Computed values

Task: estimate the HSE06 result for v_B–v_N in boron nitride [F-43m] (charge +2, spin 1, about C3v symmetry, nucleus: B with 4 N at 1.56 to 1.57 Å, 2.9 Å from the atom with the most spin, mean of 6 alike) (remark: in a test radical the isotropic part was over 25% off the all-electron value).
Answer: isotropic ¹¹B hyperfine coupling a -0.96 MHz and axial ¹¹B hyperfine coupling b (A∥ = a + 2b) 0.36 MHz